Calculated properties

crystal & symmetry & system & theory & remark & result \\
\hline
diamond (carbon) & - & molybdenum at a substitutional site, charge -1, spin 1/2, about D2d symmetry, nucleus: C with 4 C at 1.50 to 1.56 Å, 2.57 Å from the atom with the most spin, mean of 4 alike & HSE & - & A_iso(¹³C) 47.9 MHz; ¹³C anisotropic hyperfine parameter b (A∥ = a + 2b) 2.24 MHz; integrated spin magnetization in the atom's Voronoi volume 0.021 electrons; net s-electron spin within the atom's projector augmented-wave sphere 0.006 electrons; atomic p spin population ρp (PAW sphere) 0.010 electrons \\
hexagonal GaN (gallium(III) nitride) & P63mc & substitutional Co on the Ga site at a pure-screw threading dislocation (b = c), [0001] Burgers vector, [0001] line, energetically preferred core among those found, defect–defect distance along the line 10.4 Å & r²SCAN & this method missed its lab check in Si & dislocation binding energy for a Fermi level 1.02 eV above the valence band maximum, positive if attractive 2.43 eV; dislocation binding energy for a Fermi level 2.25 eV above the valence band maximum, positive if attractive 1.10 eV \\
cubic TiN (titanium mononitride) & Fm-3m & hafnium diffusing by the vacancy mechanism, replacing titanium, with a titanium-site vacancy as its partner & optB86b-vdW on r²SCAN geometries & not checked against measurements & Eb(solute–vacancy), with Eb > 0 for attraction 0.15 eV \\
OH adsorbed on AlN(10-10), with one OH on each top Al and one H on each top N & - & molecular adsorption, coverage 1.08 nm⁻² & r²SCAN+rVV10 & the surface is metastable, as it has a lower form; at best metastable, as a reacted form is lower in r2SCAN+rVV10; a bond of the surface opens & length of the shortest adsorbate-to-surface O-Al bond 1.80 angstrom; length of the shortest O-H···O H-bond, measured from the surface H atom to the acceptor 1.96 angstrom; largest O-H bond length change, adsorbed minus free molecule -0.015 angstrom \\
bare (-111) surface of monoclinic ZrO2 & - & C atom (in CH3S; bonded to 3 H and S) of reacted MeSH (split into CH3S (on Zr) and H (on O)), θ = 0.75 nm⁻² & HSE06 ΔSCF on r²SCAN+rVV10 geometries & its lab check passed, but had no case like this; other products may be lower & C 1s BE (vs. E_vac of the adsorbate-free surface, one-point calibration to experiment) 290.08 eV \\
cubic BAs & F-43m & Ti on B's site, net spin 1 μB at charge 0 and 2 μB at charge -1 & r²SCAN & - & mass-weighted structural difference ΔQ = (Σ mi ΔR_i²)^½ between charge states 0 and -1 0.56 amu^½ Å; maximum displacement of any atom between the q = 0 and q = -1 geometries 0.02 angstrom \\
F-covered monoclinic HfO2(-111), 18.3 F atoms/nm² & - & ligand transfer F* + SiH4 → H* + SiH3F, which hands H to a top Hf atom (originally bonded to 5 F and 3 O), 1.31 nm² surface cell & r²SCAN+rVV10 & not checked against measurements; the product has a lower form; the starting site has a lower form; the surface is metastable, as it has a lower form & energy of reaction between the separated reactants and the separated products 1.10 eV; E_des(product) 0.37 eV \\
saddle point for the gas-phase Hf(NH2)Cl3 + NH3 → Hf(NH2)2Cl2 + HCl protonolysis reaction & - & on the S = 0 spin surface & ωB97X-D3(BJ) & - & breaking Hf–Cl bond length 3.01 angstrom; Mayer bond order (MBO) of the Hf–Cl bond being broken 0.19; breaking H–N bond length 2.70 angstrom; Mayer bond order (MBO) of the H–N bond being broken 0.00; length of the developing hafnium–nitrogen bond 2.03 angstrom; Mayer bond order between the bond-forming Hf and N atoms 1.11 \\
Co(CO)3(NO) adsorbed on the CH3-precovered (5.1 nm⁻²), Co/Si-terminated CoSi(100) surface & - & surface cell area 1.17 nm² & rev-vdW-DF2 & the surface itself rearranges; the layer rearranges into a higher form than its reference, and a lower one may exist; an adsorbed state may be short-lived & net Bader charge of the adsorbate -2.14 e; work-function difference between the surface with and without the adsorbate 0.56 eV; upper end of the adsorbate's harmonic vibrational spectrum 1998 cm^-1 \\
reaction CH2NH* → CH2* + NH* on Al/Cu-terminated η2-CuAl(001) (axes b < c < a) & - & - & rev-vdW-DF2 & - & breaking C-N bond distance at the TS 2.51 angstrom; magnitude of the imaginary frequency at the transition state in the rigid-slab approximation 283 cm^-1; net Bader charge of the adsorbate at the transition state -2.10 e; zero-point vibrational energy correction to the forward reaction barrier -0.16 eV \\
MgZnSe2 & P-4m2 & interstitial W, an ordered alloy, with the pure elements as reservoirs & rev-vdW-DF2 with HSE06 band edges & a lower state may be missing; not checked against measurements & defect formation energy with EF halfway between the VBM and CBM 5.15 eV; ground-state defect charge for EF − EV = Eg/2 2 e \\
aqueous-phase scission of the aluminum–phosphorus bond in AlCl2(H2O)-PH2 (a molecular model for AlP) by HCl & - & extra explicit H2O: 3, etchant: 1 mol/L, preassociated, pathway: metal binds incoming ligand first & ωB97M-V/SMD//B3LYP-D4 & this method missed its lab check; includes the metal's uptake of water; the metal may hold too few waters & ΔGPC relative to isolated reactants (T = 25 °C) -93.2 kJ/mol \\